Simulation summary

When Mg₆Ni₂Rh [Immm] is calculated with DFT-r2SCAN, the intensity reflection coefficient at 450 nm is 51 %, the intensity reflection coefficient at 550 nm is 60 %, the intensity reflection coefficient at 633 nm is 64 % and the intensity reflection coefficient at 650 nm is 65 %.

When MgPd₅Se [P4/mmm] is calculated with DFT-r2SCAN, the intensity reflection coefficient at 450 nm is 53 %, the intensity reflection coefficient at 550 nm is 58 %, the intensity reflection coefficient at 633 nm is 66 % and the intensity reflection coefficient at 650 nm is 67 %.